{"formula": "L12 MnNi3", "sg": "Pm-3m", "case": "neutral interstitial carbon, 32-atom cell", "xc": "PBEsol", "net spin moment of the cell [μB]": 36.08, "largest spin moment on one atom [μB]": 3.069}